Ba3BPO3 [#194]; r²SCAN; static dielectric constant: 14.8
ordered ZnS0.5Se0.5 [#160]; PBEsol; static dielectric constant: 9.6
Al2PAs [P-4m2], +1.5% shear strain between [001] and [110]; PBE; static dielectric constant: 11.0
yttrium gallium aluminum nitride (YGaAl2N4) [#156]; PBE; static dielectric constant: 11.5
ordered Mg0.5Zn0.5O [#156], ε_[0001] = -3%, uniaxial; PBE; static dielectric constant: 7.9
NaSi2N3 [Cmc21]; PBEsol; static dielectric constant: 8.5
Be2Zn2S3Se [P3m1]; PBE; static dielectric constant: 8.9
Mg3SeTe2 [#44], ε_[100] = +1.5%, uniaxial; PBEsol; static dielectric constant: 7.9
ordered In0.5Al0.5N [#166], (0001) biaxial strain, ε_∥ = +1%, ε_⊥ = 0; PBEsol; static dielectric constant: 31.9
calcite-type ScBO3, shear strain of +1.2% between the [0001] and [1-100] directions; PBEsol (remark: doubtful: differences from other cells or methods may come from unequal k-meshes, smearings or other settings); static dielectric constant: 14.4
moissanite-6H (SiC); r²SCAN; static dielectric constant: 9.9; vs expt.: static permittivity = 10.2 (6H, low frequency)
CdZnS2 [P-4m2], on the lattice of CdZnSe2; PBE (remark: doubtful); static dielectric constant: 13.7
WMoS4 [P-6m2], +2.4% biaxial strain in the (0001) plane, other dimensions held; PBE+D3(BJ) (remark: doubtful); static dielectric constant: 12.5
KNaGeF6 [F-43m]; PBEsol; static dielectric constant: 5.2
sodium silver chloride (NaAgCl2) [#123], +0.8% equibiaxial strain in (110); PBEsol; static dielectric constant: 10.1
silver copper oxide (AgCu3O2) [#166]; PBEsol (remark: doubtful); static dielectric constant: 11.2
ordered Sn0.5Ge2.5N4 [#82]; PBEsol; static dielectric constant: 14.0
cubic BaZrO3 [Pm-3m], -1% biaxial strain in the (110) plane; PBEsol (remark: doubtful); static dielectric constant: 55.7; vs expt.: unstrained BaZrO3 (perovskite, Pm-3m): static permittivity = 43 (298 K)
γ-Si3N4 [#227]; PBEsol; static dielectric constant: 12.4; vs expt.: Si3N4 (phase not stated): static permittivity = 7 (298 K)
AlAsO4 [#82], ε_[001] = -3%, uniaxial; PBEsol; static dielectric constant: 4.3
GaAlP2 [P-4m2], -1.6% biaxial strain in the (100) plane; PBEsol (remark: doubtful); static dielectric constant: 11.5
ordered Sc0.5In0.5N [#156], -3% equibiaxial strain in (0001); PBEsol; static dielectric constant: 12.2
ordered LiCl0.5I0.5 [#166], -3.6% equibiaxial strain in (10-10); LDA; static dielectric constant: 16.7
3R-WS2 [R3m]; PBE+D3(BJ); static dielectric constant: 11.8
zinc-blende BP [F-43m]; PBE; static dielectric constant: 9.2; vs expt.: static permittivity = 11 (cubic, 298 K)
ordered GaP0.5As0.5 [#115], +1% equibiaxial strain in (100); r²SCAN; static dielectric constant: 12.6
anatase (TiO2), starting from the anatase phase; PBEsol; static dielectric constant: 48.5; vs expt.: static permittivity = 31 (anatase)
AlGaN2 [P4/mmm], +1% uniaxial strain along [110]; r²SCAN; static dielectric constant: 30.6
Na2HCl [R-3m], +1% biaxial strain in the (0001) plane; PBEsol; static dielectric constant: 9.3
Ca3CdF8 [Pm-3m]; PBE; static dielectric constant: 8.6
Al4PSbAs2 [#82]; PBEsol (remark: doubtful); static dielectric constant: 12.0
PbSi5N8 [#166], +4.5% equibiaxial strain in (0001); PBEsol (remark: doubtful); static dielectric constant: 18.6